Computed values

r²SCAN run on Y3IrNi2Al3 (P-62m, #189), (10-10) face, t_film = 6.0 Å finished: N(E) within ~0.2 eV of EF = 0.697 states/eV per atom
r²SCAN run on PdCu4Zn5 (P4/mmm, #123), (110) face, t_film = 4.2 Å (remark: doubtful: the cells may differ in a second way, such as a distortion that only some of them made, so their differences needn't come from the stated change) finished: work function Φ = 4.6 eV
HSE12s run on LaPdCuGa (R3m, #160), (11-20) face, t_film = 6.5 Å finished: theoretical VBM–CBM gap = 0.0 eV
PBEsol run on CuIn2Se3Cl (Cm, #8), (010) face, t_film = 6.1 Å finished: VBM depth below vacuum = 5.4 eV
PBEsol run on Sc3CoZn2 (P4/mmm, #123), (110) face, t_film = 6.8 Å finished: γ_surf = 1.5 J m⁻²
LDA run on CaNi4Al8 (C2/m, #12), neutral Ca-on-Ni antisite (Ca_{Ni}), calculated in a cell of 26 atoms finished: N(E) within ~0.4 eV of EF = 0.343 states/eV per atom
HSE06 run on MoPt2-type WPt2, Cd on the W site (Cd_{W}), 1/9 substitution finished: N(E) within ~0.4 eV of EF = 0.406 states/eV per atom
r2SCAN+D3(BJ)-ATM run on ZrSnS4, neutral S-on-Sn antisite (S_{Sn}) in a sheet, 36-atom simulation cell, with respect to the elemental phases finished: E_form = 3.2 eV
r2SCAN+SOC run on IrPdSi2 (Pmc21) (remark: doubtful: it includes the strain energy of another functional's geometry) finished: E_f = -0.6 eV atom⁻¹
PET-MAD-S 1.6 (machine-learned potential) run on Ge4SeTe2S (Cm, #8) finished: volume = 26 Å^3/atom
r²SCAN run on Ni2Al9 (P21/c, #14), Hg on the Al site (Hg_{Al}) (site 5 of 5), 1/36 substitution finished: N(E) within ~0.4 eV of EF = 0.305 states/eV per atom
LDA run on LaC8 (P6/mmm, #191), (10-11) face, t_film = 9.5 Å (remark: doubtful: it includes the strain energy of another functional's geometry) finished: γ_surf = 1.9 J m⁻²